Calculated properties

* L11 PtCu in R-3m: WC (remark: doubtful) density of states within about 0.2 eV of the Fermi level 0.405 states/eV per atom